| crystal | symmetry | method | result |
|---|---|---|---|
| InNi4U | F-43m | DFT (r2SCAN) | ΔHf -0.24 eV atom⁻¹ |
| ZrO2: monoclinic ZrO2 with 3 C and 1 H added, and 2 O removed, in charge state +1, structure c08b47 | - | PBEsol | ΔE vs. initial structure -0.76 eV |
| CaPtF6 | R-3 | r2SCAN+rVV10 | ΔHf -2.60 eV atom⁻¹ |
| Ir2Ba | Fd-3m | DFT (PBE) | calculated density 14.01 g/cm3; energy relative to the most stable decomposition products -26 meV/atom; atomization energy per atom 5.58 eV atom⁻¹; DOS at EF 1.39 per eV per atom |